Calculated properties

According to r²SCAN+rVV10 with HSE06 band edges, Pb(001) on HfSiO4(100) (zircon structure) has a barrier height ΦBn of 2.21 eV. At the r²SCAN+rVV10 with HSE06 band edges level, Ti2AlC(0001)/Cu2CdGeSe4(103) (remark: this method failed a lab check: a barrier's change between two metals on one substrate) shows a barrier height ΦBn of 0.40 eV and a barrier height ΦBp of 0.42 eV.